| crystal | system | functional | remark | result |
|---|---|---|---|---|
| dehydrated surface of amorphous SiO2 bearing strained, exposed Si centers and 1.4 free OH groups per square nanometer | reaction O-H* + SiMe3(NMe2) → O-SiMe3* + HNMe2 (SiMe3(NMe2) = (dimethylamino)trimethylsilane), in-plane cell area 1.45 nm² | rev-vdW-DF2//r2SCAN+rVV10 | r2SCAN+rVV10 missed its lab check on barriers; one patch of a glass that a learned potential made; the slab has a lower form | reaction barrier from the adsorbed state 1.29 eV; E_TS relative to the separated reactants -0.42 eV |
| Si(100)-(2×1) surface with every surface dimer terminated by one F per atom | etch step (*Ge)2(*GeF)SiF + HF(g) → (*Ge)2SiF2 + *GeHF (HF breaking the Si-Ge dimer bond; Ge in place of three of the site's Si neighbours), 1.18 nm² slab cell | ωB97M-V//r2SCAN+rVV10 | r2SCAN+rVV10 missed its lab check on barriers | energy barrier from the adsorbed state 1.47 eV; transition state energy with respect to the separated reactants 1.02 eV; barrier height for the reverse reaction 2.76 eV |